First-principles data

When a recoiling Ga atom in GaSb (F-43m) (bonded to 4 Sb, 144-atom cell at 0 K, kicked along [1 1 0.17], 28° from pointing at a bonded neighbour, on a line that passes 0.5 Å from the Ga atom 4.3 Å ahead, one trajectory after a recoil of 11.9 eV) is calculated with HSE06 on r2SCAN geometries (remark: not checked against measurements), the stored defect energy after relaxation is 4.97 eV.
We ran GGA-PBEsol on the band of the antisymmetric N-C stretch of CH3 bonded to N (mixed with the rock of CH3 bonded to N; one mode per cell) at the reacting site before the step NMe2* + H* → HNMe2 (earlier: HNMe2 dissociates at a bond to H) on clean Ru(0001) surface (1.0 nm² cell) (remark: such values missed their lab check in r2SCAN+rVV10) and found that its ω_harm is 1130 cm⁻¹.
When an O atom (neighbours In at 2.15 Å (which has 5 O), In at 2.16 Å (6 O), In at 2.18 Å (6 O), In at 2.42 Å (5 O); 2.75 Å from the defect) at an O vacancy (charge 0; the missing O was bonded to 4 In; nearest metals In at 1.8 Å, In at 1.9 Å, In at 2.2 Å, In at 2.9 Å and In at 3.5 Å) in amorphous In2O3 is calculated with HSE06 ΔSCF on r2SCAN geometries (remark: not checked against measurements; a learned potential made the glass; it may ionize in a larger cell), the core-electron binding energy shift ΔCEBE of O 1s from the O mean in the defect-free film is -0.06 eV.
We ran LAK on r2SCAN geometries on an O atom (bonded to 4 In at 2.13 to 2.30 Å) in amorphous In-Zn-O with In:Zn = 5:1 (defect-free, quenched sample 5) (remark: such values missed their lab check; a learned potential made the glass) and found that its ¹⁷O quadrupolar coupling constant C_Q is -1.49 MHz.
We ran HSE06 on r2SCAN geometries on an O atom (bonded to 1 In, 1 Ga and 1 Zn; 3.50 Å from the defect) at an O vacancy with one H 3.5 Å away (charge -1; as H on metal; the missing O was bonded to 1 In and 2 Ga; the metals nearest to the vacant site are In at 1.5 Å, Ga at 1.7 Å, In at 2.6 Å, Ga at 2.9 Å and Ga at 3.2 Å) in amorphous InGaZnO_x (In/Ga/Zn molar ratio 1/2/1) (remark: such values missed their lab check; a learned potential made the glass; metals trap two of the electrons, and in HSE06 such forms are almost never as stable as charge +1) and found that its ¹⁷O quadrupolar coupling constant C_Q is 2.95 MHz.
When an ordered monolayer of the phosphonic acid C11H26NO3P (R-PO(OH)2 → RPO3H* + ½ H2, R = 11-aminoundecyl) on bare Ni(111) surface is calculated with BEEF-vdW on rev-vdW-DF2 geometries (remark: this kind of calculation missed its lab check), the surface density that minimises the energy per adsorbed molecule (3.21, 3.85 and 4.81 compared) is 4.81 molecules/nm².
When an In atom (bonded to 6 O; 2.94 Å from the defect) at interstitial H (charge -1; as H on metal; nearest metals Zn at 1.6 Å, Zn at 1.8 Å, Zn at 2.5 Å, In at 2.9 Å and Zn at 3.3 Å) in amorphous In-Zn oxide (In:Zn = 1:2) is calculated with LAK on r2SCAN geometries (remark: such values missed their lab check, which had only other elements; a learned potential made the glass; usually not the lowest form at this charge), the ¹¹⁵In NMR quadrupolar coupling parameter C_Q is 224 MHz.
We ran HSE06 on r2SCAN geometries on an O atom (bonded to 1 In, 2 Ga and 1 Zn; 3.71 Å from the defect) at interstitial H (charge +1; as a hydroxyl; nearest metals Ga at 2.4 Å, Ga at 2.5 Å, Ga at 2.5 Å, Zn at 2.6 Å and In at 3.1 Å) in amorphous InGaZnO_x (In/Ga/Zn molar ratio 1/3/2) (remark: such values missed their lab check; a learned potential made the glass) and found that its ¹⁷O quadrupolar coupling constant C_Q is -2.56 MHz.
We ran HSE on Sr on Zr's site in monoclinic ZrO2 (P21/c) (net spin 0 μB at charge 0 and 1 μB at charge -1, in a metastable form at charge 0) (remark: one charge is never the lowest (negative U); the carrier changes its orbital on the way; the host also self-traps holes; such barriers missed their lab check, and real ones can be far lower) and found that its ΔEb for hole capture, q = -1 (classical, from potential energy curves along the configuration coordinate) is 0.24 eV.
We ran r2SCAN+rVV10 on a free-standing (010) film of 10 cation layers cut from θ (C2/m) Al2O3 (indexed on a 11.8 × 2.9 × 5.6 Å cell, bare) (remark: not checked against measurements; the k-mesh can miss a band edge) and found that its depth of the conduction band minimum below the vacuum level, averaged over both faces is 3.57 eV.
We ran r2SCAN+rVV10 on an O atom (bonded to C, and to Ti of the surface) of intact adsorbed COS on clean (100) surface of TiN (coverage 0.86 per nm²) and found that its interatomic distance between bonded O and C atoms is 1.28 Å, its adsorbate–surface O–Ti bond length is 2.10 Å and its vertical position with respect to the top non-H surface atom prior to adsorption is 1.8 Å.
We ran PBEsol ΔSCF on r2SCAN geometries on germanium incorporated on the yttrium sublattice next to silicon incorporated on the yttrium sublattice in cubic yttrium(III) oxide (charge -2, on the Y site with 6 O at 2.25 to 2.33 Å, atom: Si with 3 O at 1.65 to 1.70 Å and 1 Ge at 2.58 Å, part of the defect) (remark: such values missed their lab check; the frozen core may make Si's shifts 10 to 20% too large) and found that its Si 2p binding energy minus that of silicon substituting for yttrium in charge state +1 is -1.69 eV.
When gaseous InH(OEt) (name: ethoxohydridoindium) is calculated with G0W0@ωB97X-D3(BJ)//ωB97X-D3(BJ) (remark: not checked against measurements), the ionization energy of occupied level 1, counted from the highest, degenerate levels grouped is 7.9 eV, the ionization energy of occupied level 2, counted from the highest, degenerate levels grouped is 9.8 eV, the ionization energy of occupied level 3, counted from the highest, degenerate levels grouped is 10.5 eV, the ionization energy of occupied level 4, counted from the highest, degenerate levels grouped is 11.8 eV, the ionization energy of occupied level 5, counted from the highest, degenerate levels grouped is 12.5 eV and the ionization energy of occupied level 6, counted from the highest, degenerate levels grouped is 13.1 eV.
When an Al atom (in AlCl; bonded to Cl, and to 3 O of the surface) of the adsorbed product of the step O-H* + O-AlCl2* → (O)2AlCl* + HCl (earlier: AlCl3 monomer binds at O-H and loses Cl as HCl) on α-cristobalite SiO₂(101) surface with 4.9 single silanol groups per nm² (coverage 0.61 per nm²) is calculated with r2SCAN ΔSCF on r2SCAN+rVV10 geometries (remark: its lab check passed, but had no case like this; its calibration, in a metal, may not carry over; the product may have lower forms), the Al 2p3/2 BE (vs. E_vac of the adsorbate-free surface, one-point calibration to experiment) is 80.85 eV.
When the dissociation of adsorbed H₂O into adsorbed OH and H on Ir(211) with 1.6 preadsorbed Cp ligands per nm² (1.82 nm² cell) is calculated with r2SCAN+rVV10//rev-vdW-DF2 (remark: the same calculation in rev-vdW-DF2 missed its lab check on clean surfaces' barriers; any barrier to entering the layer is left out), the apparent activation energy relative to the gas-phase reactant is -0.19 eV.
We ran HSE on aluminum incorporated on the tin sublattice next to niobium incorporated on the tin sublattice in rutile stannic oxide (charge +1, spin 1/2, about Cs symmetry, nucleus: Sn with 6 O at 2.07 to 2.08 Å, 4.61 Å from the atom with the most spin) (remark: the isotropic part lacks core polarization) and found that its Fermi contact term of the ¹¹⁹Sn hyperfine interaction is 16.0 MHz and its ¹¹⁹Sn dipolar hyperfine coupling T (A∥ = a_iso + 2T) is 0.40 MHz.
When strontium incorporated on the hafnium sublattice next to an oxygen vacancy in monoclinic hafnium dioxide (P2₁/c, no. 14) (on the O site with 3 Hf neighbours at a mean 2.08 Å, net spin 1 μB at charge +1 and 0 μB at charge 0) is calculated with HSE (remark: one charge is never the lowest (negative U); such energies were too low in their lab check), the vertical emission energy for radiative electron capture at charge state +1 is 3.83 eV.
When lithium- and silicon-codoped wurtzite GaN, with 2.08% and 4.17% of cation sites occupied, respectively (stress-free, one quasi-random Ga45Si2LiN48 cell, lowest unconstrained path found for polarization reversal in 48 formula units) is calculated with GGA-PBEsol (remark: not checked against measurements), the energy barrier to polarisation reversal, ΔEb is 106.2 meV per formula unit.
We ran HSE on beryllium incorporated on the aluminum sublattice next to an aluminum vacancy in wurtzite aluminium nitride (charge -1, spin 3/2, about Cs symmetry, nucleus: N with 1 Be at 1.76 Å and 2 Al at 1.87 Å, with the most spin) (remark: a state with opposed spins is lower; the ground state is unsure) and found that its isotropic hyperfine parameter A_iso of ¹⁴N is 8.39 MHz, its ¹⁴N dipolar HFCC A_dip (A∥ = A_iso + 2A_dip) is 12.0 MHz, its e²Qq/h (¹⁴N) is 5.28 MHz, its electric field gradient asymmetry parameter is 0.03, its atomic spin population (Voronoi partitioning) is 0.789 electrons and its s-orbital spin population in the atom's PAW sphere is 0.019 electrons.
We ran PBE0-D3(BJ)/SMD//B3LYP-D4 on the aqueous cleavage of the Si-O bond of Si(CH=CH2)(CH3)2-OSiH3 (a cluster model of a silylated oxide or low-k film) by HF (3 further explicit waters, etchant at 1 mol/L, associative path) (remark: this method missed its lab check; the change with temperature is unreliable) and found that its common logarithm of the transition-state theory (TST) rate per bond per second in 1 molar etchant at 80 °C is -4.1.
We ran r2SCAN molecular dynamics on a recoiling C atom in SiC (P63mc) (4H polytype, on one of the polytype's inequivalent sites, bonded to 4 Si, 192-atom cell at 0 K, kicked about 3° off the line of one of its bonds, away from that neighbour, 68° from pointing at a bonded neighbour, 112° from the c axis, on a line that passes 1.6 Å from the Si atom 3.2 Å ahead, one trajectory after a recoil of 22.6 eV) and found that its distance of the primary knock-on atom (PKA) from its initial position at 2.36 fs is 0.44 Å, its distance of the primary knock-on atom (PKA) from its initial position at 3.55 fs is 0.66 Å, its distance of the primary knock-on atom (PKA) from its initial position at 4.77 fs is 0.87 Å, its distance of the primary knock-on atom (PKA) from its initial position at 7.33 fs is 1.29 Å, its distance of the primary knock-on atom (PKA) from its initial position at 10.92 fs is 1.78 Å and its distance of the primary knock-on atom (PKA) from its initial position at 16.38 fs is 2.36 Å.
We ran HISS on C on Si's site with added H near the interface of nitrided SiO2 on the polar faces of 4H-SiC (0.7 Å into the 4H-SiC from interface 1, the Si face, (0001), of 4H-SiC against nitrided SiO2) (remark: one site in one model; not checked against measurements) and found that its energy released on binding a free H atom, with the defect in charge state -1 both before and after is 3.60 eV and its binding energy relative to an isolated H atom with the Fermi level at the conduction band minimum of 4H-SiC (positive = bound) is 3.55 eV.
When the TiC/Ga₀.₆₇Sc₀.₃₃N/TiC stack in short circuit ((0001)-oriented wurtzite film, Ti-terminated (111) electrodes) (8 cation planes thick, ordered alloy with zigzag chains of the rarer cation, rock-salt TiC strained to fit the film, single domain) is calculated with LDA on r2SCAN+rVV10 geometries (remark: the same calculation in HSE06 missed its lab check; the electrode is strained by up to 6.3%; an interface reacted; rough, as the potential in the film isn't linear), the n-type SBH (polarization away from the interface) is 1.02 eV, the Φn (P pointing toward the interface) is 0.60 eV, the Schottky barrier for holes ΦBp (P away from the contact) is 2.04 eV and the Φp (P pointing toward the interface) is 2.46 eV.
We ran r²SCAN on vacancy-mediated rhodium diffusion in hexagonal tantalum disilicide (P6₂22, no. 180) (on Ta's site, paired with a vacancy of Ta) and found that its Q_Bader(Rh), lowest-energy state is -0.73 e, its magnetic moment of the rhodium atom in the minimum-energy configuration is 0 Bohr magnetons, its ΔV_rel (ground state) is -8.6 Å³, its minimum Rh-Si distance in the ground state is 2.53 Å and its minimum Rh-Ta distance in the ground state is 3.20 Å.
When Si-Ge oxidation in SiH(GeH₃)₂-GeH₃ (cluster model for SiGe) by peroxyethanoic acid with added HF, aqueous (3 further explicit waters, etchant at 1 mol/L, its parts already together, one-step oxidation) is calculated with ωB97M-V/SMD//B3LYP-D4 (remark: this method missed its lab check), the relative electronic energy of the pre-reactive complex (separated reactants set to zero) is -33.1 kJ/mol, the electronic energy of the transition state relative to the separated reactants (Si-O forms, Ge-O forms, Si-Ge breaks, O-O breaks and 2 H transfers) is 69.2 kJ/mol and the E_elec(PC) rel. to isolated reactants is -454.4 kJ/mol.
We ran HSE06 on r2SCAN geometries on a Zn atom (bonded to 5 O; 2.60 Å from the defect) at interstitial H (charge -1; as a hydroxyl; nearest metals Ga at 2.4 Å, Zn at 2.6 Å, Zn at 2.7 Å, Zn at 2.8 Å and Zn at 2.8 Å) in amorphous Ga-Zn oxide (Ga:Zn = 1:5) (remark: such values missed their lab check; a learned potential made the glass; metals trap two of the electrons, and in HSE06 such forms are almost never as stable as charge +1; includes a lasting rearrangement of the glass) and found that its electric quadrupole interaction constant C_Q(⁶⁷Zn) is -18.8 MHz.
We ran LAK on r2SCAN geometries on an O atom (bonded to 2 Ga and 2 Zn; to 1 Ga and 2 Zn without the defect; 2.94 Å from the defect) at interstitial H (charge -1; as a hydroxyl; nearest metals Ga at 2.4 Å, Ga at 2.5 Å, Zn at 2.8 Å, Ga at 2.8 Å and Zn at 3.3 Å) in amorphous Ga-Zn oxide (Ga:Zn = 1:2) (remark: such values missed their lab check; a learned potential made the glass; it may ionize in a larger cell; metals trap two of the electrons, and in HSE06 such forms are almost never as stable as charge +1; includes a lasting rearrangement of the glass; the sign means little, as η is near 1) and found that its ¹⁷O quadrupolar coupling constant C_Q is -3.29 MHz.
We ran r2SCAN+rVV10 on the reaction GeH4(g) → GeH3* + H* (dissociative adsorption; GeH3 goes to the Ga atom and H to the As atom) at two bonded surface atoms (bare Ga and bare As) on clean GaAs(110) (1.35 nm² cell) (remark: not checked against measurements) and found that its E_ads of the unreacted molecule (negative = bound) is -0.37 eV, its energy of reaction, from isolated reactants to product is -0.05 eV and its reaction energy for the lowest-energy site found, from separated reactants to product is -0.75 eV.
We ran PBEsol on rescaled r2SCAN geometries on migration of the boron interstitial in cubic purple gold (Fm3̄m, no. 225) (at rest B takes a site of Au and pushes that atom out) (remark: not checked against measurements; the lowest interstitial has a host atom off its site, which may take a high barrier to reach; the barrier differs much at the rougher settings that chose the path) and found that its migration barrier for 3D diffusion without ZPE correction is 0.59 eV and its 3D diffusion barrier with r2SCAN zero-point correction is 0.60 eV.
We ran DD-PBE0 on HSE06 geometries on boron incorporated on the silicon sublattice next to phosphorus incorporated on the silicon sublattice in tetragonal hafnium orthosilicate (I4₁/amd, no. 141) (charge +1, spin 1/2, about Cs symmetry, nucleus: Si with 4 O at 1.62 to 1.63 Å, 3.22 Å from the atom with the most spin) and found that its atomic spin population (Voronoi partitioning) is 0.000 electrons.
When zinc on the gallium site next to a gallium vacancy in monoclinic indium gallium zinc oxide (P2/m, no. 10) (with its cations ordered, net spin 4 μB at charge +2 and 3 μB at charge +1) is calculated with HSE (remark: the same atoms are lower as another defect; such barriers missed their lab check, and real ones can be far lower), the ΔEb for hole capture, q = +1 (classical, from potential energy curves along the configuration coordinate) is 0.12 eV.
We ran HSE on Ga on As's site near the interface of Al2O3 on In0.5Ga0.5As(110) (9.1 Å into the In0.5Ga0.5As from interface 2, the lower (110) face of In0.5Ga0.5As against Al2O3, at a site bonded to 2 Ga + 2 In) (remark: one site in one model) and found that its net spin moment of the cell at charge 0 is 0.00 Bohr magnetons, its shortest bond length of the Ga atom, to Ga, charge state 0 is 2.408 Å and its IAO charge of the Ga atom, charge state 0 is -0.17 e.